First-principles data

PBEsol run on O-substituted N site in an a-ZrO2 stack with TiN(001) electrodes on both sides and 5.2 more O per square nanometre, at interface 1 in the electrode's terminating plane, bound to 5 Ti, defect density 8.6×10¹³ per cm² (remark: one site in one model) finished: oxygen Bader charge = -1.28 e
HSE06 on r²SCAN+rVV10 geometries run on tetragonal (P42/nmc) phase of Hf0.5Zr0.5O2 doped with Be on 3.12% of cation sites, with 1.56% of the O sites vacant for charge compensation, coherent with the (001) plane of the polar phase at 0% biaxial strain, in its own most stable orientation, one SQS supercell (Zr16Hf15BeO63) (remark: not checked against measurements; the tetragonal cell is distorted, and is tetragonal only on average) finished: calculated band-gap energy (counting any defect levels) = 5.7 eV
HSE06 run on N_O in amorphous In-Ga-Zn-O (In:Ga:Zn = 10:1:1), on a threefold-coordinated O site with In neighbors at 2.07, 2.10 and 2.16 Å in the pristine host (remark: a learned potential made the glass; not checked against measurements, and a related check on crystals missed; one site in one model) finished: reaction energy E_r for occupying the vacant O site from ½N2 (charge state going from 0 to -1, electron chemical potential at the CBM, negative if downhill) = 1.60 eV, reaction energy E_r for occupying the vacant O site from ½N2 (charge state going from +2 to -1, electron chemical potential at the CBM, negative if downhill) = 2.27 eV
PBEsol run on otherwise hydrogen-terminated Si(110) surface, band of the Si-H stretch of SiH bonded to three Si (3 modes per cell) at the reacting site before the step Cl* + H* → HCl(g) (at two bonded surface atoms (Si-Cl and Si-H)), cell area 1.3 nm² (remark: not checked against measurements; rough, from few k-points) finished: IR intensity per cell summed over both in-plane directions = 130 km/mol
HSE06-D3(BJ)//r²SCAN+rVV10 run on Si3N4 (amorphous, surface NH2: 4.3 nm⁻², surface NH: 4.3 nm⁻²), etch step (*N)3SiF + HF(g) + NH3(g) → (*N)2SiF2 + *NH + NH3(g) (HF breaking the Si-N back bond, with NH3 as the proton's relay), Si site with initial bond lengths Si-F 1.60 Å and Si-N 1.73, 1.76, 1.78 Å, breaking the 1.73 Å bond, 1.16 nm² cell (remark: not checked against measurements; a better way to the gas may need less; its edge-sharing tetrahedra may be unusually reactive; one patch of a glass that a learned potential made; one site of one small amorphous model; other bonds change too; the surface is metastable, as it has a lower form) finished: desorption energy E_des of the volatile product = 0.47 eV
r²SCAN+rVV10 run on Si-doped anatase TiO2 (1 Si replacing Ti per 8 f.u.), P-42m symmetry, no external stress, undistorted anatase cell axes, a ≤ b (remark: this method missed its lab check) finished: polar soft-mode frequency ω_SM along a = 273 cm^-1, soft-mode frequency along the b axis = 273 cm^-1, soft-mode frequency along the c axis = 240 cm^-1, fractional soft-mode contribution to ε_ion along a = 0.31, Δε_soft/ε_ion along b = 0.31, relative contribution of the soft mode to the lattice dielectric constant along c = 0.11
PBEsol + Boltzmann transport with a constant mean free path run on tetragonal Pd5HgAs in P4/mmm, tetragonal, r²SCAN geometry (remark: the same calculation in r2SCAN missed its lab check) finished: Hall carrier concentration n_H at 295 K (from the magnitude of the mean R_H) = 4.54 ×10²² cm⁻³, Hall mobility per nanometre of carrier mean free path (T = 295 K) = 1.01 cm2/V·s
HSE06 ΔSCF on r²SCAN geometries run on low-density a-InGaZnO4 model with ρ = 5.24 g·cm⁻³, In atom (neighbours O at 2.06, 2.11, 2.11, 2.17 and 2.36 Å; nearest metal Zn at 3.01 Å), pristine, quenched model 3 (remark: not checked against measurements; a learned potential made the glass) finished: In 3d core-level shift (CLS) from the mean In binding energy in the pristine film = -0.17 eV
ωB97M-V//ωB97X-D3(BJ) run on gas-phase Cl-loss channel [NClBr]⁺ → [NBr]⁺ + Cl (remark: not checked against measurements) finished: E_diss at 0 K = 2.77 eV
RPBE//r²SCAN+rVV10 run on α-cristobalite SiO2(101) with 4.9 single silanols per nm², etch step (*NH)SiF3 + H2O(g) → *NH2 + SiF3(OH)(g) (H2O breaking the last Si-N back bond), 1.63 nm² cell (remark: r2SCAN+rVV10 missed its lab check on barriers) finished: activation energy E_a with respect to the adsorbed reactant state = 1.38 eV, TS energy relative to isolated reactants = 0.89 eV, backward activation energy E_a,b (adsorbed products as reference) = 1.79 eV
r²SCAN+rVV10 run on HfO2 in the polar orthorhombic Pca2_1 structure with Al replacing 6.25% and Si replacing 3.12% of the cations, charge-balanced by vacancies on 1.56% of the O sites, zero external stress, one Hf29Al2SiO63 SQS supercell, one domain, index 1 for the long axis and 3 for the polar axis, pointing along P relative to fluorite (remark: not checked against measurements) finished: C44 = 77 GPa, C55 = 21 GPa, C66 = 94 GPa
r²SCAN+rVV10 run on clean TiN (100) facet, reaction [C4H10O3Si]H* + MoCl5 → [C4H10O3Si]MoCl4* + HCl at a full inhibitor layer of butyltrihydroxysilane (bound by Si(nBu)(OH)3 → SiC4H11O3* + ½ H2; 5.6 per nm²), 1.78 nm² supercell (remark: not checked against measurements; from a constrained structure, not a true saddle) finished: E_TS relative to the separated reactants = 4.22 eV
r²SCAN-D4//ωB97X-D3(BJ) run on gas-phase MoOCl4···Si(OH)(CH3)(OSiH3)2 reactant complex leading to MoO(OSi(CH3)(OSiH3)2)Cl3 + HCl, singlet; second reactant: a molecular model of a silanol beside a methyl; surface modeled: a low-k organosilicate (remark: not checked against measurements) finished: ΔH(298 K) relative to separated reactants = -62.5 kJ/mol
r²SCAN+rVV10 run on amorphous Si2N2O with 1.7 NH2, 3.4 OH and 3.4 NH per nm², reaction Mo(CO)6 → Mo(CO)5* + CO, 1.18 nm² cell (remark: one patch of a glass that a learned potential made; the slab has a lower form) finished: QTAIM charge of the reacting O atom at the transition state = -1.45 e, QTAIM charge of the reacting Mo atom at the transition state = 1.46 e, QTAIM charge of the reacting C atom at the transition state = 1.10 e
r²SCAN+rVV10 run on hexafluoroacetylacetone (enol) adsorbed on Mo(110), with half a layer of O in threefold hollows (2×1), coverage 0.89 per nm², reacted: split into C5HO2F6 (on Mo) and H (on O), 1 O-H bond opened (remark: not checked against measurements; other products may be lower) finished: adsorption energy with surface reaction, referenced to the gas-phase molecule (exothermic negative) = -2.09 eV
scalar-relativistic MP2 run on nitrogen–lutetium neutral-atom pair in isolation, for the lowest-energy unrestricted determinant found (remark: unlike r2SCAN's) finished: number of unpaired electrons (n_α − n_β) at r = 0.2 Å = 2, number of unpaired electrons (n_α − n_β) at r = 0.25 Å = 2, number of unpaired electrons (n_α − n_β) at r = 0.35 Å = 2, number of unpaired electrons (n_α − n_β) at r = 0.4 Å = 2, number of unpaired electrons (n_α − n_β) at r = 0.45 Å = 2, number of unpaired electrons (n_α − n_β) at r = 0.7 Å = 0.00
optB88-vdW//rev-vdW-DF2 run on CH3CO(ads) → CH2CO(ads) + H(ads) on Si-terminated CoSi2(111) (remark: not checked against measurements) finished: reaction energy relative to isolated adsorbed species, without coadsorbate interactions = 0.22 eV
r2SCAN run on amorphous indium gallium zinc oxide with an atomic ratio of In:Ga:Zn = 3:1:1, O atom (bonded to 4 In; 3.08 Å from the defect) at interstitial H (charge +1; as a hydroxyl; nearest metals In at 2.6 Å, In at 2.7 Å, Zn at 2.9 Å, In at 2.9 Å and In at 3.1 Å) (remark: such values missed their lab check; a learned potential made the glass) finished: ¹⁷O quadrupole coupling constant (C_Q) = -2.73 MHz, EFG asymmetry parameter η = 0.59
optB88-vdW//rev-vdW-DF2 run on TiCl2 adsorbed on Al-terminated Al3Ti(110) (remark: the same calculation in rev-vdW-DF2 missed its lab check) finished: energy of formation from Ti(s), HCl(g) and H2(g) = -3.75 eV
r²SCAN-D4//PBE0-D3(BJ) run on gaseous NbF3 (remark: a ground state's spin is unsure) finished: relative energy of the broken-symmetry singlet (triplet = 0) = 9.3 kJ/mol
LAK ΔSCF on r²SCAN geometries run on TiN(111)/monoclinic HfO2(001)/TiN(111) capacitor, Hf atom (bonded to 4 O at 1.99 to 2.26 Å and 1 Ti at 3.10 Å; 2.5 Å into the monoclinic HfO2(001) from the electrode's outer plane) in a stack (remark: atoms' shifts narrowly missed their lab check; one small model of the interface; a final state screened by an electron from the metal, up to 1 eV under the poorly screened one; the oxide's binding energies are probably too high) finished: Hf 4f core-level shift relative to the free HfF4 molecule (solid BE from E_F, molecular BE from E_vac) = -9.27 eV
ωB97M-V//ωB97X-D3(BJ) run on gas-phase dissociation Ni(CO)3(py)⁻ → Ni(CO)2(py)⁻ + CO, py: pyridine (remark: not checked against measurements) finished: E_diss at 0 K = 0.71 eV
r²SCAN+rVV10 run on wurtzite GaN with In on 16.7% of the cation sites, (0001) film at +3% biaxial strain, one quasi-random Ga40In8N48 cell (remark: not checked against measurements) finished: static dielectric constant in the c-plane, strain-clamped = 11.21, clamped static relative permittivity along the c axis = 11.70
r2SCAN run on monoclinic AuAl in P21/m, monoclinic, complex of one Au atom on an Al site and one Al vacancy, unit cell angle β = 92° (remark: not checked against measurements; a lower path may exist) finished: migration volume ΔV_m along [010] = 6.3 Å³, effective attempt frequency ν* from the Vineyard formula, b direction = 1.8 THz, unstable-mode frequency (magnitude) at the saddle point for diffusion along the b axis = 3.0 THz
r²SCAN+rVV10//rev-vdW-DF2 run on splitting of chemisorbed HCN into adsorbed CH and a nitrogen adatom on Si-terminated C54-type TiSi2(111) (remark: the same calculation in rev-vdW-DF2 missed its lab check) finished: activation energy from the adsorbed reactant = 1.13 eV, transition-state energy relative to the gas-phase reactant = -0.55 eV
rev-vdW-DF2//r²SCAN+rVV10 run on AlN(10-10), with one F on each top Al and one H on each top N, after replacing 6.5 N per nm² by 3 F each, reaction N(surface) + 3/2 F2(g) → 3 F(surface) + 1/2 N2(g), 0.93 nm² surface cell (remark: not checked against measurements; a rebuilt layer, which a real surface needn't reach) finished: mean reaction energy between zero coverage and this coverage = -10.32 eV
PBEsol run on single adsorbed Ru atom at a B step on Ru(0001) with a triangular microfacet and an ordered Cu in every third edge site (remark: functionals disagree on its spin; the added element's arrangement is assumed) finished: closest Ru contact distance at the base of the step = 2.47 Å, AIM atomic charge at the step's foot = -0.06 e, absolute Hirshfeld spin magnetic moment at the base of the step = 0.00 Bohr magnetons
RPBE run on regular In-O bonding site near the all-amorphous interface of SiO2 on InGaZnO4, 1.8 Å into the amorphous InGaZnO4 from interface 1, total charge 0, reaction: among the atoms of In-O + HF, a step that breaks In-O, In-O, Zn-O, Zn-F, Zn-O and O-H and forms In-O, In-F, Zn-O, Zn-O and O-H (remark: one path at one site in one model; a more direct path may be much lower; may include a change elsewhere in the stack; not checked against measurements) finished: forward barrier height = 0.98 eV, energy of the transition state relative to the final state = 1.19 eV
rev-vdW-DF2 run on Si(CH3)3 adsorbed on Ir(111) (remark: this method missed its lab check) finished: formation energy E_f with respect to gaseous CH4, SiH4 and H2 = -0.72 eV
LAK on r²SCAN geometries run on B-substituted Si3Ge (P-4m2, 0.694% of Si atoms replaced, dopant density 2.5×10²⁰ cm⁻³), ordered alloy, periodic array of neutral dopants, site beside 4 Si, at the undoped r2SCAN lattice, site symmetry -42m, no spin-orbit coupling (remark: the same calculation in HSE06 missed its lab check; another form is close in energy, and other methods may prefer it) finished: hole Drude effective mass = 0.333 m₀, unscreened free-carrier plasma energy = 1.02 eV
ωB97M-V//ωB97X-D3(BJ) run on gaseous GaMe2(NHMe), name: dimethyl(methylamido)gallium (remark: not checked against measurements; the ion is at best metastable) finished: electron affinity (adiabatic) = -0.33 eV, vertical detachment energy of the anion = 0.48 eV
PBE0-D3(BJ) run on the gas-phase reaction TeH(OEt) → Te + EtOH finished: magnitude of the imaginary frequency at the transition state = 1486 cm^-1, Te-H distance of the breaking bond at the TS = 1.753 Å, Te-O distance of the breaking bond at the TS = 2.144 Å, d_TS(O-H), forming bond = 1.393 Å